Computed values

Task: estimate the r²SCAN+rVV10 result for a bilayer of H-WSeTe (Te-W-Se from the bottom) on H-WSeTe (Se-W-Te from the bottom) sliding from AbA BcB to AbA CaC stacking (stacking notation starts at the bottom, capitals mark anions) (remark: not checked against measurements).
Answer: barrier height per unit area along the sliding path 1.395 meV/Å², maximum interfacial shear stress between the sliding layers 357 MPa, 2D stiffness coefficient C11 of a single layer 114.2 N/m and 2D stiffness coefficient C12 of a single layer 19.6 N/m